Crystal  Space group  System  Functional  Remark  Result
TaGeSi  P4/mmm  -  HISS+SOC  -  density of states within about 0.2 eV of the Fermi level 0.202 states/eV per atom
Ir4NiSi2  R-3m  +1.5% equibiaxial strain in (0001)  rMGGAC  -  density of states within about 0.2 eV of the Fermi level 0.544 states/eV per atom
Zr2MoAu  Fm-3m  -  SCAN  -  density of states within about 0.2 eV of the Fermi level 0.800 states/eV per atom; mean Fermi velocity 4.102 10⁵ m/s
DyCu3Ga2  P6/mmm  -  HSE06  -  density of states within about 0.2 eV of the Fermi level 0.882 states/eV per atom; spin polarisation near the Fermi level -62.23 %; largest spin moment on one atom 4.562 μB
TaRh5  P-62m  -  LDA  -  density of states within about 0.2 eV of the Fermi level 1.230 states/eV per atom
PdAl2  P-62m  -  r2SCAN  -  density of states within about 0.2 eV of the Fermi level 0.313 states/eV per atom
Mg4LaZn3  P4/mmm  -  HSE06  -  density of states within about 0.2 eV of the Fermi level 0.560 states/eV per atom
AgInSn2  P4/mmm  +2.25% shear strain between [100] and [001]  AM05  -  density of states within about 0.2 eV of the Fermi level 0.388 states/eV per atom; mean Fermi velocity 9.568 10⁵ m/s; energy relative to the unstrained cell -0.079 meV/atom; shear stress 0.025 GPa
Ni2AgAl3  Cmmm  -  GAM  -  density of states within about 0.2 eV of the Fermi level 0.318 states/eV per atom
ScAgNiSn  F-43m  -  r2SCAN  -  density of states within about 0.2 eV of the Fermi level 0.387 states/eV per atom; mean Fermi velocity 4.581 10⁵ m/s; Drude plasma energy (mean over directions) 3.659 eV; resistivity times mean free path, ρλ (mean over directions) 18.04 10⁻¹⁶ Ω m²
MgLuCu2  Fm-3m  -  PBEsol+SOC  -  density of states within about 0.2 eV of the Fermi level 0.669 states/eV per atom
CoPdPt2N  P4/mmm  -  r2SCAN  doubtful  density of states within about 0.2 eV of the Fermi level 0.752 states/eV per atom; spin polarisation near the Fermi level -18.97 %
TlPd5As  P4/mmm  same cell size and shape as CdPd5As  OFR2  -  density of states within about 0.2 eV of the Fermi level 0.149 states/eV per atom
Y2Pt2Au  Immm  -  r2SCAN  doubtful: the average over energy may be far from the value at the Fermi level itself, and can even change the other way  density of states within about 0.2 eV of the Fermi level 0.419 states/eV per atom
ZrMo2VSi4  Pmm2  -  r2SCAN  -  density of states within about 0.2 eV of the Fermi level 0.568 states/eV per atom
CuSiAsTe  R3m  -  HSE06  -  density of states within about 0.2 eV of the Fermi level 0.155 states/eV per atom; mean Fermi velocity 4.128 10⁵ m/s